Calculated properties

Compound & Space group & Case & Method & Remark & Theoretical band gap [eV] \\
\hline
(001) tetragonal MoN$_{4}$Ti$_{4}$ surface & I4/m & 8.4 Å thick layer & HISS & - & 0.0 \\
(110) cubic HfRhRuZr surface & F$\bar{4}$3m & 9.1 Å thick layer & HLE17 & - & 0.0 \\
W2SnS5Te & Cm & - & HISS & - & 0.9 \\
tetragonal ClF$_{5}$Tl$_{2}$V & I4mm & - & r2SCAN & doubtful: the cell's symmetry or starting geometry may have kept it from a lower structure & 0.0 \\
(110) tetragonal AgZnZr$_{4}$ surface & P4/mmm & 9.2 Å thick layer & r2SCAN+SOC & - & 0.0 \\
tetragonal AgY$_{4}$Zn & P4/mmm & - & HISS & - & 0.0 \\
CuHfPt$_{2}$ & - & (100) slab, t$_{film}$ ≈ 8 Å, surface ∥ parent {110}_tet, Zn replacing the outermost Cu & HSE06 & - & 0.0 \\
(100) monoclinic Ga$_{2}$In$_{2}$Mg$_{7}$ surface & C2/m & 3.4 Å thick layer & PBEsol & - & 0.0 \\